When BiSb3Te3S3 [Pm] is calculated with DFT-r2SCAN, the hole mass (harmonic mean over directions) is 0.415 m_e. When a 2D sheet of Pt$_{2}$S$_{3}$Se [C2/m, no. 12] (2 layers thick) is calculated with r2SCAN+D3(BJ), the hole mass (harmonic mean over directions) is 0.875 m_e.